## cubic pyrochlore Ca2Ta2O7, Na-on-Ca substitution, 1 out of 8
HSE06 results
calculated widest band gap in the vicinity of the Fermi level: 2.915 eV
calculated HOMO-LUMO gap: 0.982 eV
cell spin magnetic moment: 1 μB
maximum atom-resolved spin moment: 0.395 μB

## cristobalite-like GeSe2 (space group I-42d), Zn-on-Ge substitution, 10% Zn doping
HSE06 results
calculated widest band gap in the vicinity of the Fermi level: 1.746 eV
calculated HOMO-LUMO gap: 0.000 eV
experiment: undoped GeSe2 (amorphous): optical gap 2.25 eV

## IrNiCu4 (space group P4/mmm)
SevenNet-l3i5 (machine-learned potential) results
arithmetic mean of the Voigt and Reuss shear moduli: 53.55 GPa
polycrystalline Young's modulus (Hill): 146.0 GPa
elastic stiffness constant C11: 296.4 GPa
elastic stiffness constant C12: 114.9 GPa
elastic stiffness constant C13: 160.6 GPa
elastic stiffness constant C33: 179.5 GPa

## TiTa3RuCo7 (space group R3m), Pd-on-Ru substitution, 1 out of 4
PBEsol results
lattice constant a: 4.708 Å
cell length c: 23.43 Å
average of the 6 shortest interatomic distances from the doping site: 2.449 Å
change in average atomic volume: 0.216 %

## KYRuH6 (space group F-43m), neutral Y on the Ru site, 72-site supercell
HSE06 results
remark: doubtful: two programs disagree under PBEsol
maximum atom-resolved spin moment: 0.141 μB

## Be3ZnCd2Se3Te3 (space group P31m), (10-10) surface, 18.3 Å slab
TM results
ionization potential (IP): 5.37 eV

## ThAsS (space group P4/nmm), (101) surface, 10.7 Å film
PBEsol results
remark: doubtful
DOS within ~0.2 eV of E_F: 0.294 states/eV per atom

## Sr2AgGa (space group P4/mmm), (110) surface, 13.5 Å film
PBEsol results
surface energy γ: 0.58 J/m2

## Sc4BiSe2 (space group P21/m), neutral Sc vacancy (8-fold site), 28-atom cell
PBEsol results
DOS within ~0.4 eV of E_F: 0.707 states/eV per atom

## PdAuAl4 (space group P4/mmm)
r2SCAN results
calculated E_gap: 0.00 eV

## Y4BiAs2Se (space group P2/m)
N12 results
DOS within ~0.4 eV of E_F: 0.285 states/eV per atom

## TaW6 (space group R-3), (10-10) surface, 6.8 Å slab
PET-OMat-S (machine-learned potential) results
surface energy γ: 3.29 J/m2